First-principles data

Q: What does PBEsol give for Sc2S (P63/mmc)?
A: The energy of formation is -1.24 eV per atom.

Task: estimate the r2SCAN result for MnPdCo3Ni3 (Pm).
Answer: energy of formation -0.02 eV per atom

Task: estimate the HSE06 result for BeHgZnS3 (Imm2).
Answer: theoretical smallest direct gap 2.340 eV

Task: estimate the HSE06 result for substitutional arsenic on the tin site (As_Sn) (8-fold site) in La2Rh4AgSn3 (C222) (on 1 of 9 sublattice sites).
Answer: density of states within about 0.4 eV of the Fermi level 0.466 states/eV per atom

Task: estimate the PBEsol result for Ge8S3SeTe4 (Cm).
Answer: bulk modulus 40 GPa

Task: estimate the PBEsol result for substitutional palladium on the nickel site (Pd_Ni) in LaNiN (P42/mmc) (doped with 25% palladium).
Answer: density of states within about 0.4 eV of the Fermi level 0.525 states/eV per atom

Q: What does r2SCAN+SOC give for substitutional iridium on the germanium site (Ir_Ge) in stannite CZGeSe (I-42m) (on 1 of 4 sublattice sites)?
A: The theoretical gap between filled and empty levels is 0.000 eV.

Q: What does PBEsol give for the (010) surface of Pd5Te (Cmmm) (11.5 Å thick film)?
A: The density of states within about 0.2 eV of the Fermi level is 0.684 states/eV per atom.

Task: estimate the HSE06 result for the (110) surface of PtAg5 (P4/mmm) (6.0 Å thick film) (remark: doubtful: it includes the strain energy of another functional's geometry).
Answer: surface energy 1.02 J/m²

Task: estimate the PBEsol result for a neutral tin-site vacancy (V_Sn) in MgScPd4Sn2 (R-3m) (32 atoms per supercell).
Answer: density of states within about 0.4 eV of the Fermi level 0.431 states/eV per atom

Task: estimate the HSE06 result for KTlLiRhF6 (F-43m).
Answer: mean electron mass 1.87 electron masses

Q: What does HSE06 give for Li3Lu3SeS5 (Cm)?
A: The theoretical band gap is 2.85 eV.

Task: estimate the LDA result for Sn substituting for As (next to 6 In) in In5AlAs3Sb3 (Amm2) (1 in 12).
Answer: density of states within about 0.4 eV of the Fermi level 0.370 states/eV per atom

Q: What does PET-OMat-S (machine-learned potential) give for IrPd2Sn4 (R-3m)?
A: The elastic constant C44 is 42.58 GPa, the Poisson's ratio (Hill average) is 0.356, the longitudinal speed of sound in a polycrystal is 3.692 km/s, the transverse speed of sound in a polycrystal is 1.747 km/s and the elastic Debye temperature is 210.3 K.

Q: What does r2SCAN give for the (110) surface of Sc2HfCu (P4/mmm) (6.7 Å thick film)?
A: The density of states within about 0.2 eV of the Fermi level is 1.266 states/eV per atom.

Q: What does r2SCAN give for the (110) surface of Gd2OS2 (P21/c) (10.6 Å thick film)?
A: The largest spin moment on one atom is 6.929 μB.

Q: What does r2SCAN+rVV10 give for substitutional beryllium on the magnesium site (Be_Mg) in MgCd2ZnTe4 (Pmm2) (on 1 of 4 sublattice sites)?
A: The substitution energy is 1.34 eV.

Q: What does optPBE-vdW give for the (110) surface of Fe5Pt4Ni (Pmmm) (8.6 Å thick film)?
A: The density of states within about 0.2 eV of the Fermi level is 0.929 states/eV per atom, the spin polarisation near the Fermi level is -57.46 % and the largest spin moment on one atom is 2.980 μB.

Q: What does r2SCAN+rVV10 give for a neutral nickel-site vacancy (V_Ni) in MgPt2Ni (P4/mmm) (32-atom cell, chemical potentials of the pure elements) (remark: doubtful: it includes the strain energy of another functional's geometry)?
A: The defect formation energy is 1.20 eV.

Task: estimate the r2SCAN result for substitutional arsenic on the oxygen site (As_O) in a sheet of OsTlOCl4 (on 1 of 4 sublattice sites).
Answer: lattice constant a 3.928 Å, lattice constant b 7.235 Å, height between the outermost atoms 3.296 Å, mean distance from the doped site to its 2 nearest neighbours 2.241 Å and change in area per atom 5.053 %

Task: estimate the r2SCAN result for the (11-20) surface of NaCu4S4 (P-3m1) (3.8 Å thick film).
Answer: work function 4.31 eV

Q: What does PBEsol give for BaCa2Zn11 (Immm)?
A: The volume is 18.4 Å³ per atom.

Task: estimate the HSE06 result for substitutional cadmium on the lithium site (Cd_Li) in KLi2AcBi2 (P-3m1) (on 1 of 8 sublattice sites) (remark: doubtful: it includes the strain energy of another functional's geometry).
Answer: substitution energy 1.13 eV

Task: estimate the HSE06 result for Cd substituting for Ga (9-fold site) in YPd6Ga4 (P-6m2) (1 in 12).
Answer: density of states within about 0.4 eV of the Fermi level 0.330 states/eV per atom

Task: estimate the r2SCAN result for the (110) surface of YScCu2 (P4/mmm) (9.4 Å thick film).
Answer: surface energy 1.22 J/m²

Q: What does mBEEF give for Cu3AsS4 (P-43m)?
A: The density of states within about 0.4 eV of the Fermi level is 0.351 states/eV per atom.

Task: estimate the r2SCAN+rVV10 result for substitutional nickel on the iridium site (Ni_Ir) in VMnIr2 (P4/mmm) (on 1 of 16 sublattice sites) (remark: doubtful: it includes the strain energy of another functional's geometry).
Answer: substitution energy 0.56 eV

Task: estimate the HSE06 result for a neutral titanium-on-zinc antisite defect (Ti_Zn) (site 5 of 5) in TiAg3Zn12 (P4/mmm) (32 atoms per supercell).
Answer: density of states within about 0.4 eV of the Fermi level 0.307 states/eV per atom

Q: What does r2SCAN give for Ni3PdAl4 (R3)?
A: The density of states within about 0.4 eV of the Fermi level is 0.345 states/eV per atom and the energy of mixing from PdAl and NiAl in the P213 structure is 25.43 meV/atom.

Task: estimate the HSE06 result for a neutral Al interstitial in Ga3Al3P4As2 (Pm) (24-atom cell).
Answer: theoretical widest gap near the Fermi level 0.866 eV and theoretical gap between filled and empty levels 0.000 eV

Q: What does PET-OMAD-S (machine-learned potential) give for the (11-20) surface of CaScPt2Ga2 (P-3m1) (8.7 Å thick film)?
A: The surface energy is 1.31 J/m².

Q: What does rev-vdW-DF2 give for V2Mo2S4TeSe3 (Pm)?
A: The density is 5.614 g/cm³, the mean distance to the nearest neighbour is 2.442 Å, the lattice constant a is 5.657 Å, the lattice constant b is 3.271 Å, the lattice constant c is 12.71 Å and the β of the conventional cell is 98.48 °.